Simulation summary

N on Si's site next to S on Si's site in diamond cubic Si (space group Fd-3m) (in its lowest form at each charge) was studied in DD-r2SCAN, where its lowest eigenvalue of the elastic dipole tensor in charge state 0 (positive for lattice expansion) equals -20.5 eV, its middle principal value of the elastic dipole tensor P_ij at q = 0 (positive = expands the crystal) equals -20.5 eV and its maximum eigenvalue of the elastic dipole tensor P_ij for q = 0 (positive = expansive) equals -0.1 eV. B on Si's site next to Hf on Si's site in alpha-quartz SiO2 (space group P3221) (in its lowest form at each charge) was studied in DD-r2SCAN (remark: the supercell may bias an open shell's anisotropy; not checked against measurements), where its lowest eigenvalue of the elastic dipole tensor in charge state 0 (positive for lattice expansion) equals -8.3 eV, its middle principal value of the elastic dipole tensor P_ij at q = 0 (positive = expands the crystal) equals 2.1 eV and its maximum eigenvalue of the elastic dipole tensor P_ij for q = 0 (positive = expansive) equals 8.3 eV. Within DD-r2SCAN, the (Cu_i + Ca_Al) complex in α-Al2O3 (in its lowest form at each charge) (remark: not checked against measurements) is found to have a lowest eigenvalue of the elastic dipole tensor in charge state 0 (positive for lattice expansion) of 33.2 eV, a middle principal value of the elastic dipole tensor P_ij at q = 0 (positive = expands the crystal) of 39.6 eV and a maximum eigenvalue of the elastic dipole tensor P_ij for q = 0 (positive = expansive) of 39.6 eV. La on Ca's site next to La on Ca's site in CaF2 (space group Fm-3m) (in its lowest form at each charge) was studied in DD-r2SCAN (remark: the supercell may bias an open shell's anisotropy; not checked against measurements), where its algebraically smallest eigenvalue of P_ij, the elastic dipole tensor, in the +1 charge state with E_F at the valence-band edge (positive if the crystal expands) equals 10.7 eV, its P_2 (principal elastic dipole components ordered P_1 ≤ P_2 ≤ P_3, positive = expansive), q = +1, E_F = E_VBM equals 12.9 eV and its highest principal component of the elastic dipole tensor, P_max (charge state +1, Fermi level at the valence band maximum, positive for expansion of the host) equals 15.0 eV. Within HSE06, S_i in 3C-SiC (in the lowest form on its migration path) (remark: depends on the cell's size; not checked against measurements) is found to have a lowest eigenvalue of the elastic dipole tensor in charge state 0 (positive for lattice expansion) of 9.2 eV, a middle principal value of the elastic dipole tensor P_ij at q = 0 (positive = expands the crystal) of 16.3 eV and a maximum eigenvalue of the elastic dipole tensor P_ij for q = 0 (positive = expansive) of 52.4 eV. Within HSEsol, Nb on Hf's site next to Y on Hf's site in monoclinic HfO2 (space group P21/c) (in its lowest form at each charge) (remark: not checked against measurements) is found to have a lowest eigenvalue of the elastic dipole tensor in charge state 0 (positive for lattice expansion) of 1.5 eV, a middle principal value of the elastic dipole tensor P_ij at q = 0 (positive = expands the crystal) of 3.3 eV and a maximum eigenvalue of the elastic dipole tensor P_ij for q = 0 (positive = expansive) of 6.6 eV. La on Zr's site next to Nb on Zr's site in monoclinic ZrO2 (space group P21/c) (in its lowest form at each charge) was studied in r²SCAN (remark: the pair may not be bound; the supercell may bias an open shell's anisotropy; not checked against measurements), where its algebraically smallest eigenvalue of P_ij, the elastic dipole tensor, in the -2 charge state with E_F at the valence-band edge (positive if the crystal expands) equals 12.5 eV, its P_2 (principal elastic dipole components ordered P_1 ≤ P_2 ≤ P_3, positive = expansive), q = -2, E_F = E_VBM equals 17.6 eV and its highest principal component of the elastic dipole tensor, P_max (charge state -2, Fermi level at the valence band maximum, positive for expansion of the host) equals 25.7 eV. The (C_i + B_C) complex in diamond (C) (in its lowest form at each charge) was studied in r²SCAN, where its lowest eigenvalue of the elastic dipole tensor in charge state 0 (positive for lattice expansion) equals 14.6 eV, its middle principal value of the elastic dipole tensor P_ij at q = 0 (positive = expands the crystal) equals 20.7 eV and its maximum eigenvalue of the elastic dipole tensor P_ij for q = 0 (positive = expansive) equals 63.1 eV.